* As2 Bi1 Mg6 Sb1 in No. 42, neutral As vacancy defect (Vac_{As}), pure-element reservoirs, 30-atom supercell: PBE+D3(BJ) (remark: doubtful: it includes the strain energy of another functional's geometry) ΔE_f 2.93 eV
* Mo1 Se7 Te1 W3 in No. 8, neutral Se vacancy defect (Vac_{Se}) (site 3 of 7), pure-element reservoirs, 24-atom supercell: rVV10 ΔE_f 3.05 eV